Calculated properties

- copper (Cu) (space group #225), decohesion at a (111) layer of bismuth atoms substituting for copper, Γ_Bi = 6.03 nm⁻² (1 per 3 primitive 2D cells), cell charge q = 0, cleaved between atomic planes spaced by 2.06 Å: PBEsol on rescaled r²SCAN geometries (remark: the same calculation in r2SCAN missed its lab check; the guests by themselves already part the crystal) relaxed ΔW_sep per Bi atom (bulk-to-surface E_seg, negative if embrittling) -2.24 eV, relative shift of the relaxed separation work from the pure-crystal value -66.0 %